{"compound": "antipolar orthorhombic (Pbca) Hf₀.₅Zr₀.₅O₂ co-doped with 6.25 cat.% Y and 6.25 cat.% Ta", "system": "film constrained in plane to the (001) net of the polar phase, biaxially strained by 0%, own lowest-energy orientation, alloy modeled by one Hf₁₄Zr₁₄Y₂Ta₂O₆₄ SQS", "method": "PBEsol", "remark": "not checked against measurements", "short lattice constant of the pseudocubic cell [Å]": 5.020, "b_pc (a_pc ≤ b_pc ≤ c_pc) [Å]": 5.044, "longest pseudocubic lattice parameter [Å]": 5.247}